Computed values

amorphous multicomponent oxide with In, Ga and Zn cations in a mole ratio of 1:3:2, Ga atom (bonded to 5 O; 3.97 Å from the defect) at an O vacancy (charge +2; the missing O was bonded to 2 In and 1 Zn; nearest metals In at 2.2 Å, In at 2.5 Å, Zn at 2.7 Å, Ga at 3.4 Å and Ga at 3.5 Å) / r2SCAN (remark: not checked against measurements; a learned potential made the glass; includes a lasting rearrangement of the glass; without the cell's charged background, about 0.2 eV higher per unit of positive charge; with the core hole its sign may differ) / initial-state Ga 1s core-level binding energy shift relative to the Ga average in the defect-free film: -0.20 eV / initial-state contribution to the Ga 1s binding energy shift, referenced to the same atom with no defect present: 0.06 eV
BP (boron phosphide) (space group F4̄3m, cubic), Se replacing P at the coherent twin interface with (111) twin plane, rotation-type twin, net charge +1, vs. the equivalent bulk site on whichever side of the polar fault is lower in energy / HSE06 on r2SCAN geometries (VASP) (remark: not checked against measurements; uncertain by about 0.005 eV from the potential step across the fault) / site energy ΔE in a hexagonal (h) stacking environment, 1.0 Å from the centre of the planar defect towards the cation-terminated face: 0.012 eV / segregation energy E_seg (negative if favorable) in locally cubic stacking, 1.6 Å from the fault center on the anion-face side: 0.018 eV / segregation energy E_seg (negative if favorable) in locally cubic stacking, 4.3 Å from the fault center on the anion-face side: -0.004 eV
4H-silicon carbide (space group P6₃mc, hexagonal), Si-site Rh (Rh_Si), lowest-energy structure taken separately for each charge / DD-r2SCAN (remark: not checked against measurements) / relaxation volume for q = -1, E_F at the VBM: 6.5 Å^3 / charge-state -1 relaxation volume, Fermi level pinned to the conduction band edge: 6.0 Å^3 / sensitivity of the defect formation energy to biaxial tensile strain in the (001) plane, charge state -1, electron chemical potential at the VBM: -107 meV/% / strain derivative of the defect formation energy for uniaxial stress along [100] (tensile strain positive), charge state -1, E_F at the VBM, minimum over defect orientations: -86 meV/% / strain coefficient of the formation energy (tension positive) for uniaxial loading along [100] with free lateral relaxation, most positive over orientations, charge -1, Fermi level at E_V: -21 meV/%
Si–O bond cleavage in the silicon oxynitride cluster model Si(NH₂)₃-OSiH₃ by HF in aqueous solution, 3 additional explicit water molecules, 1 M etchant, associative mechanism / ωB97M-V/SMD//B3LYP-D4 (remark: this method missed its lab check) / E_el(INT3, adduct) − E_el(separated reactants): -145.7 kJ mol⁻¹ / TS4 electronic energy relative to infinitely separated reactants (Si-O bond scission): -69.6 kJ mol⁻¹ / electronic energy change from the isolated reactants to the product complex: -147.5 kJ mol⁻¹
intermediate 2 of the SiF₃-OSiH₃ + H₂PO₄⁻ reaction in water (Si–O scission, cluster model of SiO₂), 3 further explicit waters, etchant at 1 mol/L, associative path; at this point: adduct / B3LYP-D4/C-PCM / internuclear distance of the scissile Si–O bond to the leaving group: 1.750 Å
amorphous multicomponent oxide with In, Ga and Zn cations in a mole ratio of 1:1:4, O atom (bonded to 1 Ga and 3 Zn; 2.96 Å from the defect) at an O vacancy holding one H (charge -1; as H on metal; the missing O was bonded to 1 In and 3 Zn; nearest metals Ga at 1.5 Å, In at 1.8 Å, Zn at 2.5 Å, Zn at 2.6 Å and Zn at 3.3 Å) / r2SCAN (remark: such values missed their lab check; a learned potential made the glass; metals trap two of the electrons, and in HSE06 such forms are almost never as stable as charge +1; the sign means little, as η is near 1) / oxygen-17 quadrupolar coupling C_Q: -3.02 MHz / EFG asymmetry parameter η: 0.99
the aqueous equilibrium [WO4]²⁻ + HF ⇌ [WO3F(OH)]²⁻ / ωB97M-V/SMD//B3LYP-D4 with 12 explicit outer waters (remark: not checked against measurements, and ωB97M-V/SMD's mean absolute error on binding constants is 1.8 log units) / log_10 K (25 °C): 1.3 / standard reaction free energy ΔG° at 25 °C: -7.2 kJ mol⁻¹
CuTi₅Sb₃ (space group P6₃/mcm, hexagonal), cell and coordinates from the r²SCAN meta-GGA / PBEsol / ballistic conductance per unit area across the (0001) plane: 0.471 ×10¹⁵ S/m² / ballistic conductance per unit area across the (101̄0) plane: 0.244 ×10¹⁵ S/m² / ballistic conductance per unit area across the (112̄0) plane: 0.247 ×10¹⁵ S/m² / ballistic conductance per unit area across the (101̄1) plane: 0.411 ×10¹⁵ S/m²
freestanding (100)-oriented monoclinic Hf₀.₅Zr₀.₅O₂ (P21/c) thin film with a thickness of 6 cation layers, cations ordered in alternating Hf and Zr planes, 1 HCl per surface, in-plane cell area 27 Å² / r2SCAN+rVV10 (remark: not checked against measurements) / surface stress f along the 5.21 Å cell axis (f > 0 for tension): -0.46 N/m / surface stress component perpendicular to the 5.21 Å axis (positive in tension): -0.87 N/m / magnitude of the surface shear stress along the 5.21 Å cell edge: 0.16 N/m
α-cristobalite SiO₂(101) slab bearing 4.9 single silanols (≡Si-OH) per square nanometer of surface, band of the C-C stretch of CH bonded to two C (mixed with the skeletal bend at CH bonded to two C; bend of CH bonded to two C; the 4th highest in wavenumber of 4 such; one mode per cell) at the reacting site after the step O-H* + SiPh(OMe)3 → O-SiPh(OMe)2* + MeOH, A_cell = 1.6 nm² / PBEsol (remark: not checked against measurements; the product may have lower forms; rough, from few k-points) / IR intensity per cell summed over both in-plane directions: 0.3 km/mol
ZB Al₀.₇₅Sc₀.₂₅N:Ca (Ca on 6.25% of cation sites, compensating V_N on 2.08% of N sites), σ = 0, single SQS configuration, Al₃₃Sc₁₂Ca₃N₄₇ / HSE06 on r2SCAN+rVV10 geometries (remark: not checked against measurements) / total energy relative to the wurtzite structure: 137.1 meV per formula unit
aqueous reaction SiF3(OSiF3) + H2O → SiF3(OH) + SiF3(OH), pure water as a continuum only, non-dissociated solutes at 1 mol/L / DLPNO-CCSD(T)/CBS//B3LYP-D4 plus ωB97M-V/SMD solvation (remark: checked against only a few measurements) / ΔG at 25 °C: -11.4 kJ mol⁻¹
second transition state in the aqueous cleavage of the Si-O bond of Si(OH)3-OCH3 (a cluster model of deposited SiO2) by OH⁻, 3 further explicit waters, etchant at 1 mol/L, associative path; at this point: Si-O breaks / ωB97M-V/SMD//B3LYP-D4 / Si-O WBO (bond to leaving group): 0.19 / q_IAO(central Si): 1.89 e / IAO atomic charge on the departing O atom: -0.73 e
elementary step CHC* + * → CH* + C* on Pt(111) / harmonic transition-state theory on rev-vdW-DF2 (remark: this method missed its lab check on barriers) / decadic logarithm of the forward rate coefficient in s⁻¹ at 200 °C: 5.3 / decadic logarithm of the forward rate coefficient in s⁻¹ at 300 °C: 6.5 / decadic logarithm of the forward rate coefficient in s⁻¹ at 400 °C: 7.4 / log10 of the backward rate constant in site⁻¹ s⁻¹ at 300 °C and unit coverages: -0.4
non-crystalline InGaZnO₄ formed by cooling at 3 kelvin per picosecond, O atom (bonded to 3 In and 1 Zn; to 3 In without the defect; 3.69 Å from the defect) at an O vacancy holding one H (charge -1; as H on metal; the missing O was bonded to 1 In, 1 Ga and 2 Zn; nearest metals Zn at 1.6 Å, Zn at 1.9 Å, Ga at 2.2 Å, In at 2.6 Å and Ga at 3.0 Å) / r2SCAN (remark: not checked against measurements; a learned potential made the glass; metals trap two of the electrons, and in HSE06 such forms are almost never as stable as charge +1; without the cell's charged background, about 0.2 eV higher per unit of positive charge; with the core hole its sign may differ) / initial-state O 1s core-level binding energy shift relative to the O average in the defect-free film: -0.36 eV / initial-state contribution to the O 1s binding energy shift, referenced to the same atom with no defect present: 0.21 eV
reaction Al(CH₃)₂Cl* + RuF₅* → Al(CH₃)₂ClF* + RuF₄* on the Al-terminated RuAl(100) surface / rev-vdW-DF2 (remark: this method missed its lab check) / activation barrier from reactants adsorbed at infinite separation: 0.50 eV